DFT results

1. NaCl-type sodium bromide: r2SCAN0 TO phonon at Γ 138 cm⁻¹; vs experiment: zone-centre TO phonon 133 cm⁻¹ (table mostly at 300 K)
2. rock-salt RbCl (space group Fm-3m): rev-vdW-DF2 TO phonon at Γ 121 cm⁻¹; vs experiment: zone-centre TO phonon 118 cm⁻¹ (single crystal, far-infrared absorption)
3. NaCl-type baria: HSE06 TO phonon at Γ 95.8 cm⁻¹; vs experiment: zone-centre TO phonon 132 cm⁻¹ (cubic)
4. perovskite KMgF3 (space group Pm-3m): LDA (remark: the highest polar mode's) TO phonon at Γ 513 cm⁻¹